Computed values

* (10-11) mu-Nb<sub>7</sub>Fe<sub>6</sub> surface, 8.4 Å thick film: GGA-PBEsol mean density of states in a window of roughly ±0.2 eV centred on E<sub>F</sub> 1.398 states/eV per atom, spin polarization ratio near the Fermi energy -16.40 %, maximum site-projected spin moment 1.728 μ_B
* (010) BeZnS<sub>2</sub> surface (space group Pmc2<sub>1</sub>, #26), 18.8 Å thick film: HSE calculated bandgap energy 4.26 eV
* IrCoNi2Al4 (space group R-3m), neutral Ir vacancy, 32-atom cell: HSE mean density of states in a window of roughly ±0.4 eV centred on E<sub>F</sub> 0.196 states/eV per atom, spin polarization ratio near the Fermi energy 21.60 %, M<sub>tot</sub> per cell 7.628 μ_B, maximum site-projected spin moment 1.593 μ_B
* Sc4CuC2Sb (space group P-6m2), In substituting for Sb, 1 in 4: DFT-LDA (remark: doubtful: it includes the strain energy of another functional's geometry) substitutional energy 0.59 eV